CsTiOSe (space group Pmm2, orthorhombic) was studied in PW91+U, where its largest single-site spin moment (m$_{max}$) equals 0.846 μB.

InMnF$_{4}$ (space group P$\bar{4}$3m, cubic) was studied in revPBE, where its largest single-site spin moment (m$_{max}$) equals 4.426 μB.

CaMn$_{2}$As$_{2}$ (space group P$\bar{3}$m1, trigonal) (+2% biaxial strain in the (0001) plane, other dimensions held) was studied in GGA-PBE, where its largest single-site spin moment (m$_{max}$) equals 3.734 μB, its strain energy E$_{s}$ equals 5.897 meV per atom and its mean in-plane normal stress in the tension-positive convention equals 2.394 GPa.

Within GGA-PBE, Sr$_{2}$ZrRuO$_{6}$ (space group P4/mmm, tetragonal) (at 10 GPa) is found to have a largest single-site spin moment (m$_{max}$) of 1.297 μB.